DFT results

B1-phase AlN with Dy occupying 16.7% of cation sites, cell and ions relaxed to zero stress, single Al40Dy8N48 SQS cell; r²SCAN+rVV10 (remark: this method missed its lab check); energy above the wurtzite phase 391.0 meV per formula unit
Mg+Nb co-substituted GaN in the zinc blende structure (cation site fractions: Mg 25%, Nb 12.5%), cell and ions relaxed to zero stress, single Ga30Mg12Nb6N48 SQS cell; PBEsol (remark: not checked against measurements); energy above the wurtzite phase 54.0 meV per formula unit
ZB Al0.75Sc0.25N:Zn (Zn on 6.25% of cation sites, compensating V_N on 2.08% of N sites), cell and ions relaxed to zero stress, single Al33Sc12Zn3N47 SQS cell; PBEsol (remark: not checked against measurements); energy above the wurtzite phase 88.7 meV per formula unit
layered hexagonal phase of AlN containing magnesium at 25% and zirconium at 25% of the cation sites, constrained to stay flat, cell and ions relaxed to zero stress, single Al24Mg12Zr12N48 SQS cell; PBEsol (remark: not checked against measurements); energy above the wurtzite phase 14.5 meV per formula unit
Ca+Zr co-substituted Al0.75Sc0.25N in the zinc blende structure (cation site fractions: Ca 2.08%, Zr 2.08%), cell and ions relaxed to zero stress, single Al34Sc12ZrCaN48 SQS cell; r²SCAN+rVV10 (remark: not checked against measurements); energy above the wurtzite phase 116.5 meV per formula unit
ZB ZnO containing 33.3% beryllium (cation basis), cell and ions relaxed to zero stress, single Zn32Be16O48 SQS cell; PBEsol (remark: not checked against measurements); energy above the wurtzite phase -1.3 meV per formula unit
B1-phase AlN with In occupying 25% of cation sites, cell and ions relaxed to zero stress, single Al36In12N48 SQS cell; PBEsol (remark: the same calculation in r2SCAN+rVV10 missed its lab check); energy above the wurtzite phase 354.0 meV per formula unit
zinc blende Al0.67Sc0.33N with In on 2.08% of the cation sites, stress-free, one quasi-random Al31Sc16InN48 cell; r2SCAN (remark: not checked against measurements); energy above the wurtzite phase 98.5 meV per formula unit